Simulation summary

r2SCAN run on Pb3Bi [P-6m2] finished: volume per atom = 31.1 Å³ per atom
r2SCAN run on Cu4Mn7O16 [Pm] finished: volume per atom = 10.3 Å³ per atom